Simulation summary

HISS run on SiO2 on Si0.75Ge0.25(001) strained to Si, Si dangling bond (backed by two Si and one Ge, a model of the Pb1 centre) with added S near the interface, 1.0 Å into the Si0.75Ge0.25 from interface 1 (remark: one site in one model; a lower structure may be missing; the passivant also bonds to other atoms; its rebonding leaves an atom further out short of a bond; its depth differs with its charge; the same calculation in HSE06 missed its lab check) finished: defect transition level (+1/0) above EV of Si₀.₇₅Ge₀.₂₅ = 0.11 eV, defect transition level (0/-1) above EV of Si₀.₇₅Ge₀.₂₅ = 1.10 eV
r2SCAN+rVV10 on rev-vdW-DF2 geometries run on clean tungsten (110) surface, ordered monolayer of C6H6O (R-OH → RO* + ½ H2, R = phenyl) (remark: not checked against measurements; a small difference, which magnifies errors; at one density or more, a ring has leant over, and binds through its carbons) finished: ΔE per added molecule (3.54 → 4.04 molecules/nm², ΔE < 0 favorable) = -5.4 eV, ΔE per added molecule (4.04 → 4.72 molecules/nm², ΔE < 0 favorable) = -1.4 eV
PBEsol ΔSCF on r2SCAN+rVV10 geometries run on (0001) face of wurtzite-structure ZnO after hydroxylation, carrying 5.6 OH bridges per nm², surface Zn atom (bonded to 3 O, and to C of the adsorbate; 1.0 Å below the adsorbate-free surface's top heavy atom) beside reacted AlEt3 (split into C4H10Al (on O) and C2H5 (on Zn)), θ = 0.92 nm⁻² (remark: its lab check passed, but had no case like this; the slab has an unscreened polarization field; the slab's own field lowers the top's lines by roughly 0.2 eV against the substrate's; its calibration, in a metal, may not carry over; other products may be lower) finished: EB(Zn 2p3/2) (adsorbate-free surface E_vac = 0, calibrated to one experimental line) = 1023.78 eV
HSE06 run on N on O's site near the interface of amorphous Al2O3 on amorphous InGa3Zn2O8, 2.5 Å into the amorphous InGa3Zn2O8 from interface 1, at a site bonded to 2 Ga + 2 Zn (remark: one site in one model; a metastable level; the glass itself may hold the carrier; includes a wider rearrangement of the stack; not converged with the cell's size; an unsure charge correction; this method missed its lab check; includes rebonding) finished: vertical trap level ET − EV(a-InGa₃Zn₂O₈) for charge +4 → +5 = 0.84 eV, lattice relaxation energy following the vertical +4 → +5 transition = 1.97 eV, ΔQ between the relaxed geometries of charge states +5 and +4 = 10.8 amu^½ Å
HSE06 (partly with r2SCAN force constants) + T-matrix run on bixbyite In₂O₃ (Ia3̄, No. 206), Se dopant on an O site (Se_O), q = +4, Se displaced from the lattice site on relaxation, similar to a vacancy–interstitial complex (remark: not checked against measurements; the defect's scattering is probably a little low; a charged defect's resonance can depend on the cell's size) finished: minimum resonant phonon-scattering frequency, sharp or broad, from the phase shifts δ(ω) = 1.7 THz
ωB97X-D3(BJ) run on post-reactive complex for WH(CH₃)₅ + AlH₃ → WH₂(CH₃)₄ + AlH₂(CH₃) (ligand exchange, gas phase), spin multiplicity 1 finished: relative entropy at 298 K and 1 bar (vs. separated reactants) = -155.0 J/(mol K), r(W–Al) for the extra bond linking the two reactants = 2.72 angstrom, Mayer bond order (MBO) of the additional W–Al bond linking the reactants = 0.56, r(W–H) for the extra bond linking the two reactants = 1.80 angstrom, Mayer bond order (MBO) of the additional W–H bond linking the reactants = 0.55, r(H–Al) for the extra bond linking the two reactants = 1.74 angstrom
r2SCAN+rVV10 on rescaled rev-vdW-DF2 geometries run on single Rh_Si defect in the first atomic layer of Co/Si-terminated CoSi(100) (remark: the same calculation in rev-vdW-DF2 missed its lab check on pure metals; the slab may have a lower magnetic state) finished: seg. energy (ref. like site at depth 4.4 Å, negative favors this site) = -0.55 eV
LDA on r2SCAN+rVV10 geometries run on parallel-plate capacitor of wurtzite-type Al₀.₆₇Sc₀.₃₃N(0001) with both Mo(110) plates grounded, 8 cation planes thick, ordered alloy with zigzag chains of the rarer cation, bcc Mo strained to fit the film, abrupt single-domain model, with Al in place of the metal of the electrode's first plane at its top interface, at the bottom electrode (remark: the same calculation in r2SCAN+rVV10 missed its lab check; an electrode reconstructed; includes any change in the interface's bonding) finished: change in electron Schottky barrier height on polarization reversal (P away from minus toward the electrode) = -0.37 eV
r2SCAN on PBEsol geometries run on Zr4Al3 (P6/mmm), randomly placed Al atoms on Zr sites, 6.2 per 100 lattice sites, or 11% of the Zr sites finished: approximate Zr share of the projected DOS at the Fermi level = 93 %, approximate Al share of the projected DOS at the Fermi level = 7 %
RPBE//rev-vdW-DF2 run on reaction Ni(tmeda)Cl* → NiCl* + tmeda* on Ni/Si-terminated NiSi(010) (axes b < a < c), tmeda: tetramethylethylenediamine (remark: this method puts whole depositions too far uphill; may include a sideways shift of the top layer, which this method favours) finished: ΔE_rxn (species adsorbed separately) = 0.23 eV
RPBE//r2SCAN+rVV10 run on AlN(10-10), with one F on each top Al and one H on each top N, etch step *Al + *NH2 + HBr(g) → *Al-Br + NH3(g) (HBr turning NH2 into NH3; once the site has reacted with 1 HBr), 0.93 nm² cell (remark: not checked against measurements; other bonds change too; the reference surface relaxed to a lower form) finished: overall reaction energy at the best site identified (reactants and products both separated) = 0.56 eV
HSE06 run on InAl7N8 (Cm), interstitial Si, an ordered alloy (remark: a lower state may be missing; the host's gap may be too narrow; this method missed its lab check) finished: (0/2+) charge transition level above the VBM = 3.31 eV, (0/2+) charge transition level below the CBM = 1.23 eV